Computed values

Calculations on the reaction Ni(CH2CHCH2)(Cp)* → Ni(CH2CHCH2)* + (Cp)* on Ni/Si-terminated NiSi(111) precovered with 2.6 N(CH3)2 per nm² (1.16 nm² cell) with r2SCAN+rVV10//rev-vdW-DF2 (remark: the same calculation in rev-vdW-DF2 missed its lab check on clean surfaces' barriers; the barrier may be too high, as the path starts above the reactants' lowest state; the layer rearranges into a higher form than its reference, and a lower one may exist; the clean surface was searched harder than the layer; it binds differently on the clean surface; the clean surface's value is doubtful) yield a ΔETS relative to the clean surface (gas-phase reference for both) of 1.19 eV.
Calculations on Al on Ga's site next to Li on Ga's site in wurtzite GaN in P63mc (charge -1, spin 1/2, about C1 symmetry, nucleus: N with 4 Ga at 1.95 to 1.96 Å, 2.99 Å from the atom with the most spin, the higher in isotropic coupling's size of 2 such) with r2SCAN on HSE06 geometries yield a ¹⁴N nuclear quadrupole coupling constant of 0.22 MHz and a net spin within the atom's Voronoi cell of 0.047 electrons.
With r2SCAN with HSE06 band edges + a hydrogenic model with r2SCAN's band mass, we obtain for a Br substitutional on Se in MgZn7Se8 in #216 (an ordered alloy, on the 16e site with 3 Zn + 1 Mg neighbours at a mean 2.47 Å) (remark: the host's gap may be too narrow; this method missed its lab check) a (+/0) defect level above the top of the valence band of 2.47 eV and a (+/0) defect level below the bottom of the conduction band of 0.02 eV.
With r2SCAN, we obtain for Ga on In's site in InAl3As4 in P-43m (an ordered alloy) a Q_Bader(Ga), q = 0 of 0.78 e.
With r2SCAN, we obtain for a Ga atom (bonded to 4 O; 3.25 Å from the defect) at an O vacancy holding one H (charge +1; as H on metal; the missing O was bonded to 2 In and 2 Zn; nearest metals Zn at 1.7 Å, In at 2.2 Å, In at 2.5 Å, Zn at 2.7 Å and Ga at 3.2 Å) in amorphous In-Ga-Zn oxide (In:Ga:Zn = 1:1:2) (remark: such values missed their lab check; a learned potential made the glass) a gallium-71 quadrupolar coupling C_Q of 15.0 MHz and a ηQ of 0.21.
With RPBE on r2SCAN geometries, we obtain for Mg on Hf's site in HfC in Fm-3m (remark: not checked against measurements) a solution energy of Mg relative to bulk Mg and bulk Hf of 4.42 eV.
With r2SCAN with half a core hole, we obtain for an O atom (neighbours Ga at 1.83 Å (which has 5 O), Ga at 1.90 Å (5 O), Zn at 2.18 Å (6 O)) in amorphous Ga-Zn-O with Ga:Zn = 1:1 (defect-free, quenched sample 4, 1 eV broadening, energy scale calibrated to ZnO's measured peak) (remark: such values missed their lab check; a learned potential made the glass) an oxygen K-edge photoabsorption onset (defined by σ reaching 0.25 Mb) of 532.40 eV, an intensity-weighted mean energy of the O K-edge absorption (528–548 eV) of 538.90 eV, an oxygen K-edge absorption peak energy (1st of 2 peaks) of 534.9 eV and an energy position of oxygen K-edge XANES peak 2 of 2 of 541.0 eV.
With r2SCAN on r2SCAN+rVV10 geometries, we obtain for a Si atom (in SiH3; bonded to 3 H, and to 3 Ni of the surface) of the adsorbed product of the step SiH4 → SiH3* + H* on bare Ni(111) (coverage 1.20 per nm²) (remark: the product may have lower forms) a Bader atomic charge q(Si) in the electronic ground state of 1.82 e, a QTAIM charge of Si in the presence of the core hole, including the hole's charge of 0.56 e and an extra electrons in the adsorbate's Bader volumes with the core hole relative to the ground state (overestimate of charge transfer) of 1.33.
With DD-PBE0 on HSE06 geometries, we obtain for the Mg–Y complex (Mg_Zr–Y_Zr) in monoclinic zirconia in #14 (charge 0, spin 1/2, about C1 symmetry, nucleus: O with 3 Zr at 2.07 to 2.14 Å, 2.6 Å from the atom with the most spin) an a_iso(¹⁷O) of -6.48 MHz, an anisotropic ¹⁷O hyperfine coupling constant b (A∥ = a + 2b) of -6.92 MHz, an electric quadrupole interaction constant eQV_zz/h of O-17 of -0.90 MHz and a net spin within the atom's Voronoi cell of 0.038 electrons.
Calculations on an O atom (bonded to 3 Al of the surface) of reacted Mo(CO)6 (split into C6MoO5 (on Al) and O (on Al)) on bare (111)-oriented aluminum surface (coverage 0.91 per nm²) with RPBE ΔSCF on r2SCAN+rVV10 geometries (remark: not checked against measurements; other products may be lower) yield a core-level shift (CLS) of O 1s, after addition of the surface's pre-adsorption work function, with respect to O bound to C in the free hexacarbonylmolybdenum(0) molecule of -4.80 eV.
Calculations on a S substitutional on P in zinc-blende indium phosphide (in its lowest form at each charge) with DD-r2SCAN yield an isotropic elastic dipole in charge state +1 with the Fermi level at the VBM (positive for lattice expansion) of 1.1 eV.
With PBEsol on r2SCAN geometries, we obtain for a Pt interstitial in tantalum nitride in #187 (remark: not checked against measurements; it pushes an atom of N off its site) a solution energy of Pt relative to bulk Pt of 12.09 eV.
Calculations on a shorted metal-ferroelectric-metal structure of Pca2_1 Hf0.5Zr0.5O2(111) with Ru(0001) as top and bottom electrodes (6 cation planes thick, ordered alloy, hcp Ru strained to fit the film, abrupt single-domain model, polarization counted from cubic fluorite, with Sc in place of all the outermost cations and 1/2 O removed for each outermost cation at its top interface) with TASK on r2SCAN+rVV10 geometries (remark: not checked against measurements) yield a ΔΦBn (mean of top and bottom interfaces, up minus down polarization) of -0.12 eV.
With binary-encounter-Bethe (BEB) theory on G0W0 levels//ωB97X-D3(BJ), we obtain for gaseous Fe(C2Me2)(CO)3 (name: (2-butyne)tricarbonyliron) (remark: not checked against measurements) a k_ion (Maxwellian electrons, kBT = 2 eV) of 6.6e-16 m³/s, a k_ion (Maxwellian electrons, kBT = 3 eV) of 4.5e-15 m³/s, a k_ion (Maxwellian electrons, kBT = 5 eV) of 2.7e-14 m³/s and a k_ion (Maxwellian electrons, kBT = 10 eV) of 1.4e-13 m³/s.
Calculations on Sn on Sb's site in GaAlSb2 in P-4m2 (an ordered alloy) with r2SCAN+rVV10 yield an unpaired-spin count for q = 0 of 1, an unpaired-spin count for q = -1 of 0.0 and a Sn local moment for q = 0 (PAW sphere) of 0.06 μB.
With PBEsol, we obtain for an uncharged 180° domain wall in a CuInP2S6-type monolayer of CuBiP2S6 (started between two rows of mobile ions, two walls per 2 cells) (remark: not checked against measurements; the wall may be at a saddle, and functionals differ widely) a domain-wall energy per unit length (negative when stripes are favoured) of 1.10 meV/Å and a max. polar off-centering between DWs divided by the monodomain value of 0.96.
Calculations on a N substitutional on O in rutile germanium dioxide in #136 (net spin 1 μB at charge 0 and 0 μB at charge -1) with r2SCAN (remark: such barriers missed their lab check, and real ones can be far lower) yield a classical barrier for electron capture at charge state 0 (configuration-coordinate diagram) of 0.00 eV, a Marcus barrier for electron capture in charge state 0 of 0.00 eV and a hole capture barrier from Marcus theory (initial charge state -1) of 0.02 eV.
With harmonic transition-state theory on optB88-vdW//rev-vdW-DF2, we obtain for the reaction SiH2Cl2* → SiHCl2* + H* on Si-terminated NbSi2(10-12) precovered with 7.8 CH3 per nm² (1.53 nm² cell) (remark: the same calculation in rev-vdW-DF2 missed its lab check on clean surfaces' barriers; the surface itself rearranges; the layer rearranges into a higher form than its reference, and a lower one may exist; may include a further rebuilding of the surface; the barrier may be far too high, as the top wasn't joined to the reactant; any barrier to entering the layer is left out; no saddle, as the path falls straight to the products) a common logarithm of the reaction probability per surface collision from the gas phase at 300 °C, layer blocking not included of -9.8.
With rev-vdW-DF2, we obtain for H adatom on Ru(0001) with 1.9 MeCp per nm² preadsorbed (1.59 nm² cell) (remark: this method missed its lab check on clean surfaces; the clean surface's cell may differ in width) an E_ads − E_ads(clean surface), positive if weaker of -0.05 eV.
Calculations on the dissociation of adsorbed MoOF4 into adsorbed MoF4 and O on CO-precovered Mo(110) (10.7 CO per nm²) (1.12 nm² cell) with optB88-vdW//rev-vdW-DF2 (remark: the same calculation in rev-vdW-DF2 missed its lab check on clean surfaces' barriers; the barrier may be far too high, as the path may not begin at the reactant's lowest pose; the saddle has no imaginary mode on a rigid slab; it binds differently on the clean surface) yield a ΔETS relative to the clean surface (gas-phase reference for both) of 3.21 eV.
Calculations on Mg on Ti's site next to a vacancy of O in tetragonal SrTiO3 in I4/mcm (charge +1, spin 1/2, on the O site with 4 Sr and 2 Ti at a mean 2.49 Å, about C1 symmetry, nucleus: Sr with 11 O at 2.60 to 2.84 Å, 2.6 Å from the atom with the most spin) with HSE06 (remark: this charge is never the stable one; some of the distortion may be the host's own; the isotropic part lacks core polarization) yield a strontium-87 hyperfine tensor eigenvalue closest to zero of 5.07 MHz, a principal HFCC A(⁸⁷Sr), intermediate in magnitude of 5.83 MHz and a ⁸⁷Sr principal hyperfine coupling constant of largest magnitude of 6.50 MHz.
With ωB97X-D3(BJ), we obtain for the transition state of the gas-phase protolysis Rh(EtCp)(cod) + HI → Rh(cod)I + EtCpH (singlet path; EtCpH: 1-ethylcyclopentadiene, cod: 1,5-cyclooctadiene) a breaking Rh–C bond length of 2.20 angstrom, a bond order (Mayer) of the Rh–C bond undergoing cleavage of 1.86, a breaking H–I bond length of 2.05 angstrom, a bond order (Mayer) of the H–I bond undergoing cleavage of 0.47, a bond-forming Rh···I distance of 3.93 angstrom and a Mayer bond order between the bond-forming Rh and I atoms of 0.09.
With r2SCAN on HSE06 geometries, we obtain for Mn on Ti's site in anatase TiO2 in I41/amd (charge -1, spin 2, about D2d symmetry, nucleus: Ti with 6 O at 1.92 to 2.02 Å, 3.02 Å from the atom with the most spin, mean of 4 alike) (remark: hardly checked against measurements for such a metal; in a test radical the isotropic part was over 25% off the all-electron value) a ⁴⁷Ti isotropic hyperfine coupling constant of -0.92 MHz and a ⁴⁷Ti anisotropic hyperfine coupling b (A∥ = a + 2b) of -0.21 MHz.
Calculations on the saddle point for the gas-phase In(CH3)2F + HF → In(CH3)F2 + CH4 protonolysis reaction (singlet path) with ωB97X-D3(BJ) yield a bond-forming H···C distance of 1.44 angstrom and a Mayer bond order between the bond-forming H and C atoms of 0.43.